According to HSE06, B5 N4 Sb1 (space group Imm2, No. 44) has a calculated E_gap of 0.00 eV.

According to PBEsol, Co2 Mo3 Ru10 Ta1 (space group I4/mmm, No. 139) (under 5 GPa) has a calculated E_gap of 0.00 eV.

At the rMS-RPBEl level, Ni2 Se3 (space group R-3, No. 148) (biaxially strained by -1.5% in the (0001) plane, cell otherwise fixed) shows a calculated E_gap of 0.00 eV.

According to HSE06, Ag2 Hf1 S2 Se1 (space group C2/m, No. 12) (+1% [010] uniaxial strain) has a calculated E_gap of 1.98 eV.

Experimentally, unstrained ZnTiO3 (R-3) has a band gap of 3.06 eV. At the DD-RSH-CAM level, ecandrewsite (zinc metatitanate) (+0.5% [0001] uniaxial strain) shows a calculated E_gap of 5.99 eV.

According to HSE06, Al4 As3 Ga4 N5 (space group P3m1, No. 156) has a calculated E_gap of 0.00 eV.

At the r2SCAN level, Al2 Cu4 Ir1 (space group R-3m, No. 166) shows a calculated E_gap of 0.00 eV.

According to PBEsol, Co2 Mg3 Sc2 (space group C2/m, No. 12) (-0.8% [001] uniaxial strain) has a calculated E_gap of 0.00 eV.